rhombohedral CaAg$_2$C$_2$O$_6$ in R$\bar{3}$ by optB86b-vdW -> E$_f$ -1.50 eV/atom
monoclinic ordered CaGeAs$_{1.5}$P$_{0.5}$ in C2 by r2SCAN -> E$_f$ -0.61 eV/atom
trigonal PdK$_2$C$_2$ in P$\bar{3}$m1 by r2SCAN -> E$_f$ -0.06 eV/atom
orthorhombic Pd$_2$As in Cmc2$_1$ by r2SCAN -> E$_f$ -0.37 eV/atom
orthorhombic W$_2$BaO$_6$ in Cmcm by r2SCANh -> E$_f$ -2.53 eV/atom
K2Mg2Cd15 in R-3m by r2SCAN -> E$_f$ -0.07 eV/atom
CaSnF4 in P4/mmm by HSE06 -> E$_f$ -3.10 eV/atom
La3CuCl3 in Pm-3m by r2SCAN+rVV10 -> E$_f$ -1.69 eV/atom